DFT results

Hf₃VN₄ (space group Imm2, #44) was studied in LDA, where its formation energy equals -1.90 eV atom⁻¹.